First-principles data

With HSE06, we obtain for TiNbPtAl5 [Pmm2] a volume of 15.6 Å³ per atom.
With r²SCAN+SOC, we obtain for Sr4BaZn [P4/mmm] a volume of 48.1 Å³ per atom.
With PBEsol+DMFT, we obtain for SnGeMoSiO6 [R3] a computed band gap of 0.29 eV.
Calculations on ordered Si0.5Sn0.5 [Pnnm] with GW (G₀W₀@HSE06) yield a computed smallest direct gap of 0.815 eV.
Calculations on Sc3ZnGa3Ge2 [P-62m] with r2SCAN yield a volume of 17.6 Å³ per atom.
With PBEsol, we obtain for LaOsH6 [R-3m] an elastic constant C13 of 37.49 GPa, an elastic constant C33 of 70.24 GPa, an elastic constant C44 of 9.17 GPa, a Poisson's ratio (Hill average) of 0.387, a longitudinal speed of sound in a polycrystal of 3.244 km/s and a transverse speed of sound in a polycrystal of 1.393 km/s.
With r2SCAN, we obtain for SrCaMgTeO6 [Cm] a formation energy of -2.53 eV per atom.
With PBEsol, we obtain for CaPd2Pb [Immm] a volume of 19.4 Å³ per atom.
Calculations on GaAl3PAs3 [Cm] (-0.5% biaxial strain in the (010) plane) with r2SCAN yield a volume of 22.1 Å³ per atom.
With PBEsol, we obtain for AcKSe2 [R-3m] (-3% biaxial strain in the (0001) plane, other dimensions held) an energy relative to the unstrained cell of 17.29 meV/atom and a mean in-plane stress, positive in tension of -2.925 GPa.
Calculations on ZrTiCo2Cu2In2 [P-4m2] (-1.6% biaxial strain in the (110) plane) with HSE06 yield a density of states within about 0.2 eV of the Fermi level of 0.708 states/eV per atom, an energy relative to the unstrained cell of 2.878 meV/atom and a mean in-plane stress, positive in tension of -1.779 GPa.
Calculations on ZrOsGa [P-62m] with SevenNet-l3i5 (machine-learned potential) yield a shear modulus (Hill average) of 31.82 GPa, a Young's modulus (Hill average) of 90.21 GPa, an elastic constant C11 of 230.5 GPa, an elastic constant C12 of 161.1 GPa, an elastic constant C13 of 167.4 GPa and an elastic constant C33 of 196.2 GPa.
With PBEsol, we obtain for Rb2KI3 [P-3m1] an elastic Debye temperature of 115.8 K.
Calculations on TiCoS2 [P-31m] with PBEsol+DMFT yield a largest lasting moment of a d shell in the paramagnet of 1.754 μB and a largest instantaneous moment of a d shell of 1.909 μB.
With PBEsol, we obtain for ordered WSi0.75Ge1.25 [Imm2] (at 5 GPa) a lowest optical phonon at the zone centre (negative if imaginary) of 125.3 cm⁻¹.
Calculations on CaTiZnGa [F-43m] with TPSS yield a formation energy of -0.11 eV per atom.